formula & symmetry & system & method & remark & ²⁷Al Fermi contact coupling A$_{iso}$ [MHz] & b(²⁷Al) = (A$_∥$ − A$_{iso}$)/2 [MHz] \\
\hline
wurtzite AlN & P63mc & Ga on Al's site next to Zn on Al's site, charge +1, spin 1, about Cs symmetry, nucleus: Al with 4 N at 1.87 to 1.91 Å, 1.91 Å from the atom with the most spin & DD-PBE0 on HSE06 geometries & the isotropic part lacks core polarization & -11.2 & 0.62 \\